Simulation summary

With a mean-field microkinetic model on r2SCAN+rVV10//rev-vdW-DF2 (worse than guessing on published processes), we obtain for MoF$_6$ + NH$_3$ + H$_2$ thermal ALD of Mo on an Mo(110) substrate, reactants dosed in the order listed (doses: 10 Pa for 2 s then 100 Pa for 10 s then 100 Pa for 10 s, with 5 s purges) (remark: this model missed its lab check; self-limited growth, with solid MoN favoured; not yet steady) a net Mo growth per cycle (300 °C) of 0.23 atoms/nm².
With LAK on r2SCAN geometries, we obtain for an O atom (bonded to 1 In, 1 Ga and 1 Zn; 2.84 Å from the defect) at an O vacancy holding one H (charge +1; as H on metal; the missing O was bonded to 2 Ga and 1 Zn; nearest metals Ga at 1.9 Å, Zn at 1.9 Å, Ga at 2.4 Å, Ga at 3.7 Å and Zn at 3.9 Å) in amorphous In-Ga-Zn oxide (In:Ga:Zn = 1:3:2) (remark: such values missed their lab check; a learned potential made the glass) a quadrupole coupling C_Q of ¹⁷O of 5.03 MHz.
With r2SCAN-D4//PBE0-D3(BJ), we obtain for the gas-phase reaction Ru(EtCp)(dmpd) + NH3 → Ru(dmpd)(NH2) + EtCpH (dmpd: 2,4-dimethylpentadienyl) (remark: not checked against measurements) a reaction enthalpy at 298 K of 224.0 kJ/mol.
Calculations on substitutional Cr on the Ga site in wurtzite GaN with r2SCAN with HSE06 band edges (remark: less sure for a partly filled d or f shell; a charge may not be stable; an unsure finite-size correction; the host's gap may be too narrow; this method missed its lab check) yield a transition level above valence band (+3/+2) of 0.04 eV and a transition level below conduction band (+3/+2) of 3.17 eV.
With rev-vdW-DF2, we obtain for a 4-layer stack of WS2 in AbA BcB AbA BcB stacking (sites lettered from the bottom, anions in capitals, doped by two symmetric gates, carriers at 300 K, atoms held fixed) (remark: not checked against measurements) a share of the carriers on layer 1 from the bottom with 0.3×10¹³ electrons per cm² of 0.18, a share of the carriers on layer 2 from the bottom with 0.3×10¹³ electrons per cm² of 0.29, a share of the carriers on layer 3 from the bottom with 0.3×10¹³ electrons per cm² of 0.40, a share of the carriers on layer 4 from the bottom with 0.3×10¹³ electrons per cm² of 0.14, a share of the carriers on layer 1 from the bottom with 1×10¹³ electrons per cm² of 0.20 and a share of the carriers on layer 2 from the bottom with 1×10¹³ electrons per cm² of 0.27.
Calculations on the band of the Mo-N stretch of N bonded to two C and Mo (mixed with the rock of CH3 bonded to C; skeletal bend at Mo bonded to three N and O; one mode per cell) at the reacting site after the step O-H* + Mo(NtBu)2(NMe2)2 → O-Mo(NtBu)2(NMe2)* + HNMe2 on hydroxylated α-cristobalite SiO$_2$(101) (single silanols, 4.9 OH/nm²) (1.6 nm² supercell) with PBEsol (remark: such values missed their lab check in r2SCAN+rVV10; the product may have lower forms) yield a harmonic wavenumber of 575 cm-1.
Calculations on the reaction SiHCl3(g) + H* → SiHCl2* + HCl(g) (exchange with a surface group; the two bonds swap partners) at a surface Ge atom next to Si on H-covered Si(001)-2×1 (surface cell area 2.36 nm²) with transition-state theory on HSE06-D3(BJ)//r2SCAN+rVV10 (remark: not checked against measurements) yield a log10 of the rate constant of crossing the barrier in s⁻¹ (from the adsorbed state, 800 °C) of 4.8 and a log10 of the rate constant of crossing the barrier in s⁻¹ (from the adsorbed state, 1000 °C) of 6.1.
Calculations on Lu- and Nb-codoped o-ZrO$_2$ (Pca2₁), Lu at 12.5% and Nb at 12.5% of the cation sublattice (σ = 0, Zr$_{24}$Lu$_4$Nb$_4$O$_{64}$ SQS (one configuration), homogeneous P reversal through Pbcm, O anions traversing the metal planes) with r2SCAN+rVV10 (remark: this method missed its lab check; real films switch at far lower fields) yield an intrinsic coercive field from the path's steepest slope (forward) of 13.8 MV/cm and an intrinsic coercive field from the path's steepest slope (backward) of 14.1 MV/cm.
With r2SCAN+rVV10//rev-vdW-DF2, we obtain for the reaction Ti(N(CH3)2)(NH3)(Cp)* → Ti(N(CH3)2)(NH2)(Cp)* + H* on N/Ti-terminated TiN(100) (remark: the same calculation in rev-vdW-DF2 missed its lab check) an activation barrier from the adsorbed reactant of 0.34 eV.
Calculations on the electron-induced heterolytic cleavage TiCl$_3$Br → TiCl$_3$⁺ + Br⁻ in the gas phase with ωB97M-V//ωB97X-D3(BJ) (remark: not checked against measurements) yield a thermochemical threshold energy at 0 K of 8.79 eV.
Calculations on the gas-phase dissociative ionization e⁻ + GaMe2 → GaMe⁺ + CH3 + 2 e⁻ with PBE0-D3(BJ)//ωB97X-D3(BJ) (remark: not checked against measurements) yield a thermochemical threshold energy at 0 K of 9.17 eV.
Calculations on the reaction HfCl$_3$(NH$_3$)(g) + e⁻ → HfCl$_2$(NH$_3$)⁺(g) + Cl(g) + 2e⁻ with PBE0-D3(BJ)//ωB97X-D3(BJ) (remark: not checked against measurements) yield a thermochemical threshold energy at 0 K of 11.08 eV.